Interstitial Fe in zinc-blende GaP (F-43m) was studied in DD-RSH-CAM (remark: a lower state may be missing; a less sure level; this method missed its lab check on levels), where its zero-phonon transition energy for electron capture by the q = +2 defect equals 1.24 eV, its Franck–Condon relaxation energy on electron trapping by the +2 charge state equals 0.16 eV, its mean phonon energy Eph for capture of an electron by the +2 charge state equals 29 meV, its lower bound to the Huang-Rhys S factor for electron capture at a centre in charge state +2 equals 5.5, its classical ΔEb for nonradiative electron capture at charge +2 equals 1.81 eV and its emission peak energy for radiative electron capture in charge state +2 equals 1.08 eV.
A surface Mo atom (bonded to 10 Mo, and to Ge of the adsorbate; 0.1 Å above the adsorbate-free surface's top heavy atom) beside reacted GeH4 (split into GeH (on Mo) and 3 × H (on Mo)) on clean Mo(110) surface (surface coverage 0.89 nm⁻²) was studied in r2SCAN+rVV10 (remark: other products may be lower), where its Mo-Mo bond length (min) equals 2.70 Å, its maximum Mo–Mo bond length equals 3.16 Å and its interatomic distance of the Mo-Ge bond (substrate to adsorbate) equals 2.94 Å.
Within transition-state theory on HSE06-D3(BJ)//r2SCAN+rVV10, the etch step (*Ge)2GeF2 + HF(g) + H2O(g) → (*Ge)GeF3 + *GeH + H2O(g) (HF breaking the Ge-Ge back bond, with H2O as the proton's relay; once the site has reacted with 1 HF) on H-terminated Si₀.₅Ge₀.₅(100)-(2×1) surface with one H per dimer atom (1.22 nm² surface cell) (remark: r2SCAN+rVV10 missed its lab check on barriers; one random arrangement of the alloy) is found to have a log10 of the rate constant (s⁻¹) from the adsorbed state at 25 °C of -17.4, a log10 of the rate constant (s⁻¹) from the adsorbed state at 250 °C of -4.8 and a log10 of the rate constant (s⁻¹) from the adsorbed state at 600 °C of 2.0.
Within transition-state theory on ωB97M(2)//PBE0-D3(BJ), the gas-phase reaction Ta(nPr)Cl4 → TaHCl4 + propene (remark: not checked against measurements; the saddle lies below the separated products) is found to have a log10 of the high-pressure-limit rate constant in s⁻¹ at 200 °C of 3.0, a log10 of the high-pressure-limit rate constant in s⁻¹ at 300 °C of 4.9 and a log10 of the high-pressure-limit rate constant in s⁻¹ at 400 °C of 6.2.
An O atom (bonded to 2 Ga and 1 Zn; 3.66 Å from the defect) at an O vacancy (charge +2; the missing O was bonded to 1 In, 1 Ga and 2 Zn; nearest metals Zn at 1.7 Å, Zn at 2.1 Å, Ga at 2.3 Å, In at 2.7 Å and Zn at 3.1 Å) in amorphous In-Ga-Zn-O (In:Ga:Zn = 1:1:4) was studied in r²SCAN (remark: such values missed their lab check; a learned potential made the glass), where its oxygen-17 quadrupolar coupling C_Q equals 5.34 MHz and its quadrupole asymmetry parameter η equals 0.48.
Within r2SCAN+rVV10 with HSE06 band edges, the Si_In defect in AlIn₃As₄ (P4̄3m) (ordered structure, atoms exchanged with the bulk elements) (remark: not checked against measurements) is found to have a midgap formation energy of 0.68 eV and a favored charge state for the Fermi level at the gap center of 1 e.
Within HSE06//r2SCAN+rVV10, the reconstructed fluorinated monoclinic ZrO₂(1̄11) surface bearing F, after replacement of 2.3 O atoms per nm² with 2 F each (1.33 nm² surface cell) (remark: a rebuilt layer, which a real surface needn't reach) is found to have a VBM of the upper half of the slab vs. vacuum of -10.01 eV and a lowest empty level of the top half of the slab, measured from vacuum of -3.94 eV.
An ordered monolayer of the carboxylic acid C5H10O2 (R-COOH → RCOO* + ½ H2, R = butyl) on bare Ag(111) surface (coverage 3.97 molecules nm⁻², 2 per surface cell) was studied in optB88-vdW on rev-vdW-DF2 geometries (remark: not checked against measurements; noisy by about 0.05 eV), where its work function Φ of the uncoated substrate equals 4.81 eV.
gaseous ScCl2Br (name: bromodichloroscandium) was studied in ωB97M-V without VV10//ωB97X-D3(BJ), where its molecular dipole moment equals 0.03 D.
Si₃N₄ (P6₃/m) (β-Si₃N₄-type phase, tensile loading in the [0001] direction, all other stresses zero) was studied in r²SCAN, where its dilatation at 1% applied strain in tension equals 0.6 %, its dilatation at 2.5% applied strain in tension equals 1.6 %, its dilatation at 5% applied strain in tension equals 3.1 %, its dilatation at 7.5% applied strain in tension equals 4.6 %, its dilatation at 10% applied strain in tension equals 6.0 % and its dilatation at 12.5% applied strain in tension equals 7.3 %.
wurtzite GaN with Y on 8.33% of the cation sites ((0001) film at +1% biaxial strain, one quasi-random Ga44Y4N48 cell, lowest unconstrained path found for polarization reversal in 48 formula units) was studied in LDA (remark: not checked against measurements), where its polarisation switching barrier equals 96.5 meV per formula unit.
Within transition-state theory on RPBE//r2SCAN+rVV10, the reaction H(g) + Cl* → HCl(g) (abstraction by a radical) at a surface Si atom on Cl-covered Si(001)-2×1, strained by −3.0% in its plane (2.22 nm² surface cell) (remark: r2SCAN+rVV10 missed its lab check on barriers) is found to have a base-10 logarithm of the per-site rate (s⁻¹, per free site) of barrier crossing from the gas at 1 Torr and 400 °C of 4.0, a base-10 logarithm of the per-site rate (s⁻¹, per free site) of barrier crossing from the gas at 1 Torr and 600 °C of 4.5, a base-10 logarithm of the per-site rate (s⁻¹, per free site) of barrier crossing from the gas at 1 Torr and 800 °C of 4.8 and a base-10 logarithm of the per-site rate (s⁻¹, per free site) of barrier crossing from the gas at 1 Torr and 1000 °C of 5.0.
An O atom (bonded to 2 Ga and 2 Zn; to 1 Ga and 2 Zn without the defect; 3.53 Å from the defect) at an O vacancy (charge 0; the missing O was bonded to 2 Ga and 2 Zn; nearest metals Ga at 1.4 Å, Zn at 1.6 Å, Zn at 2.3 Å, Ga at 2.4 Å and Zn at 3.5 Å) in am-InGaZnO₄ was studied in r²SCAN (remark: not checked against measurements; a learned potential made the glass; with the core hole its sign may differ), where its initial-state oxygen 1s core-electron binding energy minus its mean value in the film without defects equals 0.40 eV and its initial-state O 1s core-level binding energy shift relative to the same atom in the defect-free structure equals 0.03 eV.
Within ωB97X-D3(BJ), the reactant complex of the gas-phase protolysis WCl5 + HN(CH3)2 → W(N(CH3)2)Cl4 + HCl (doublet) is found to have an entropy minus the summed entropies of the isolated reactants, all at 1 bar and 298 K of -173.3 J/(mol K), a net Hirshfeld charge on the first reactant moiety of -0.24 e and an α minus β electron population on the first reactant's atoms of 0.98.
a 2-atom Ti cluster on α-cristobalite SiO2(101) with 4.9 single silanols per nm² (unreacted with the surface) was studied in rev-vdW-DF2 (remark: the same calculation in r2SCAN+rVV10 missed its lab check; may include a change of the surface itself; an atom lies within the surface; rests on an intact structure that is metastable against reacting with the surface; the flat form isn't level), where its energy of the heaped or upright form less the flat-lying form equals 1.36 eV.
OH* → H* + O* on O-precovered Ru(0001) (7.9 O atoms/nm²) (surface cell area 1.02 nm²) was studied in harmonic transition-state theory on r2SCAN+rVV10//rev-vdW-DF2 (remark: the same calculation in rev-vdW-DF2 missed its lab check on clean surfaces' barriers), where its log10(k1/s⁻¹), forward step, T = 200 °C equals -0.6, its log10(k1/s⁻¹), forward step, T = 300 °C equals 1.7, its log10(k1/s⁻¹), forward step, T = 400 °C equals 3.4 and its log₁₀(k_−1/s⁻¹), reverse step, per site with θ = 1 for each reacting adsorbate, T = 300 °C equals 2.6.
a Si dangling bond (backed by three O) near the interface of nitrided SiO2 on Si(110) (6.1 Å into the amorphous SiO2 from interface 1) was studied in TASK (remark: one site in one model; one charge is only metastable; the same calculation in HSE06 missed its lab check), where its energy of the 0/-1 charge transition level above the valence-band maximum of silicon equals 2.01 eV.
Within r2SCAN + T-matrix and Boltzmann transport, the N_O defect in β-Ga₂O₃ (C2/m) (3-coordinated O site next to two Ga_tet, net charge -1, free-carrier scattering not included, orientational average) (remark: this method missed its lab check on dopants that give free carriers; the defect's scattering is probably a little low) is found to have a critical defect density nc for a 10% loss of lattice thermal conductivity (LTC) at 300 K of 3.5e+20 per cm³.
gaseous Bi(NMe2)3 (name: tris(dimethylamido)bismuth) was studied in ωB97M-V//ωB97X-D3(BJ) (remark: not checked against measurements), where its vertical ionization potential equals 7.37 eV, its adiabatic ionization energy (AIE) equals 6.89 eV, its adiabatic electron affinity EA_ad equals 0.15 eV and its vertical electron detachment energy of the anion equals 1.77 eV.
L10 HgPt was studied in r2SCAN + Boltzmann transport with electron-phonon scattering (remark: this method missed its lab check on Hall coefficients for a constant mean free path), where its ordinary Hall effect (OHE) coefficient in a weak a-axis magnetic field at 295 K (negative for electrons) equals -0.713 ×10⁻¹⁰ m³/C, its initial slope dρ_H/dB of the ordinary Hall resistivity at 295 K for B ∥ c (negative if electron-like) equals 0.646 ×10⁻¹⁰ m³/C, its ordinary ⟨RH⟩ (295 K, B → 0, orientation average) equals -0.260 ×10⁻¹⁰ m³/C and its 295 K Hall mobility calculated from directional means (phonon scattering only) equals 5.8 cm² V⁻¹ s⁻¹.
the reaction RuO* → Ru* + O* on Ru/Si-terminated CsCl-type RuSi(110) was studied in harmonic transition-state theory on rev-vdW-DF2 (remark: this method missed its lab check on barriers), where its log10(k1/s⁻¹), forward step, T = 200 °C equals 5.2, its log10(k1/s⁻¹), forward step, T = 300 °C equals 6.5, its log10(k1/s⁻¹), forward step, T = 400 °C equals 7.4 and its log₁₀(k_−1/s⁻¹), reverse step, per site with θ = 1 for each reacting adsorbate, T = 300 °C equals 4.9.
Within r²SCAN, a free-standing [110] nanowire (d = 1.09 nm) of Nb (Im3̄m) (24 atoms per unit cell) (remark: this method missed its lab check on elements' work functions; magnetic here, unlike the bulk, perhaps spuriously) is found to have a work function Φ of 3.58 eV.
Within binary-encounter-Bethe (BEB) theory on Hartree-Fock orbitals with an ωB97M-V threshold, gaseous AlCl(NH3) (name: amminechloroaluminium) (remark: not checked against measurements) is found to have a 50 eV total electron ionisation (EI) cross-section of 10.0 Å², a 70 eV total electron ionisation (EI) cross-section of 10.1 Å², a 100 eV total electron ionisation (EI) cross-section of 9.37 Å², a 200 eV total electron ionisation (EI) cross-section of 7.01 Å², a 500 eV total electron ionisation (EI) cross-section of 3.95 Å² and a 1000 eV total electron ionisation (EI) cross-section of 2.35 Å².
Within rev-vdW-DF2 + harmonic transition-state theory, outward diffusion of O at the Ni/Si-terminated NiSi(111) surface (axes b < a < c, 1.3 O atoms/nm², from its most stable site 2.15 to 4.3 Å deep to that up to 2.15 Å deep) (remark: not checked against measurements; a lower minimum on the inner side makes the barrier from there higher; rough, as the saddle is mainly a motion of other atoms; the saddle leads to a state with a displaced host atom) is found to have a log₁₀[k(200 °C)/s⁻¹] of 5.9, a log₁₀[k(300 °C)/s⁻¹] of 7.1 and a log₁₀[k(400 °C)/s⁻¹] of 8.0.